* (110)-oriented cubic La$_2$AuGe surface (space group Fm$\bar{3}$m), d$_{slab}$ = 5.3 Å: PET-OMat-S (machine-learned potential) E$_{surf}$ 0.7 J m⁻²
* (110)-oriented cubic BaSrPt surface (space group F$\bar{4}$3m), d$_{slab}$ = 21.0 Å: SevenNet-l3i5+D3(BJ) (machine-learned potential) E$_{surf}$ 0.4 J m⁻²
* Ga4AlN2P3 (space group R3m), (11-20) surface, 7.2 Å film: optB88-vdW (remark: doubtful: it includes the strain energy of another functional's geometry) E$_{surf}$ 0.7 J m⁻²
* Cu2Al (space group Cmcm), (001) surface, 10.6 Å film: r2SCAN E$_{surf}$ 1.3 J m⁻²
* (100)-oriented orthorhombic Nb$_2$CuSi$_2$ surface (space group Immm), d$_{slab}$ = 3.7 Å: r2SCAN E$_{surf}$ 2.4 J m⁻²
* (10$\bar{1}$0)-oriented hexagonal MgRh$_2$ surface (space group P6$_3$/mmc), d$_{slab}$ = 13.2 Å: r2SCAN+rVV10 E$_{surf}$ 2.0 J m⁻²
* Sn3AsTe2 (space group I4/mmm), (110) surface, 9.1 Å film: PBEsol E$_{surf}$ 0.3 J m⁻²
* (110)-oriented tetragonal Ti$_2$VIr$_3$ surface (space group P4/mmm), d$_{slab}$ = 8.0 Å: BEEF-vdW (remark: doubtful: it includes the strain energy of another functional's geometry) E$_{surf}$ 2.4 J m⁻²
* (110)-oriented tetragonal VPd surface (space group P4/mmm), d$_{slab}$ = 5.6 Å: MEAM (force field) E$_{surf}$ 2.4 J m⁻²
* (10$\bar{1}$0)-oriented trigonal BaLa$_2$Se$_3$ surface (space group P$\bar{3}$m1), d$_{slab}$ = 3.8 Å: AM05 (remark: doubtful: it includes the strain energy of another functional's geometry) E$_{surf}$ 1.1 J m⁻²
* MnFe2Co3 (space group Cmmm), (010) surface, 12.0 Å film: r2SCAN E$_{surf}$ 2.2 J m⁻²
* (11$\bar{2}$0)-oriented hexagonal ScPtNiGa surface (space group P$\bar{6}$m2), d$_{slab}$ = 6.2 Å: BEEF-vdW (remark: doubtful: it includes the strain energy of another functional's geometry) E$_{surf}$ 1.4 J m⁻²
* (100)-oriented tetragonal ZrMnPt$_2$ surface (space group I4/mmm), d$_{slab}$ = 6.0 Å: PET-OMat-S (machine-learned potential) E$_{surf}$ 1.7 J m⁻²
* Mg4CuZn (space group I422), (100) surface, 6.5 Å film: r2SCAN+D3(BJ) E$_{surf}$ 1.3 J m⁻²
* (100)-oriented tetragonal Ra$_2$MgF$_6$ surface (space group I4/mmm), d$_{slab}$ = 4.1 Å: HSE06 E$_{surf}$ 0.3 J m⁻²
* (11$\bar{2}$0)-oriented trigonal Ce$_2$O$_2$S surface (space group P$\bar{3}$m1), d$_{slab}$ = 7.8 Å: HSE06 (remark: doubtful: it includes the strain energy of another functional's geometry) E$_{surf}$ 0.8 J m⁻²